DFT results

At the r2SCAN level, a Ga atom (bonded to 5 O at 1.86 to 2.03 Å) in amorphous InGaZnO4 quenched at 270 K/ps (melt-quench model no. 4, without defects) (remark: such values missed their lab check; a learned potential made the glass; the sign means little, as η is near 1) shows a ⁷¹Ga QCC (C_Q) of 5.7 MHz and an EFG tensor asymmetry of 0.98.